First-principles data

ωB97M-V/SMD//B3LYP-D4 with no outer waters and a literature proton hydration energy gives the aqueous equilibrium [Fe(OH)(H2O)5]⁺ ⇌ [Fe(OH)2(H2O)3] + H2O + H⁺ (remark: this method missed its lab check; the method's mean absolute error on like measurements is 4.1 log units) a −log₁₀ K_a (T = 25 °C) of 9.3 and a standard reaction Gibbs energy at 25 °C of 53.0 kJ mol⁻¹.
ωB97M-V/SMD//B3LYP-D4 with no outer waters and a literature proton hydration energy gives the ionization of [Ru(C₅H₇O₂)(H₂O)₄]²⁺ in water to H⁺ and the conjugate base [Ru(C₅H₇O₂)(OH)(H₂O)₃]⁺ (ligand, in any protonation state: acetylacetonate) (remark: this method missed its lab check; the method's mean absolute error on like measurements is 4.1 log units) a −log₁₀ K_a (T = 25 °C) of 0.1 and a standard reaction Gibbs energy at 25 °C of 0.4 kJ mol⁻¹.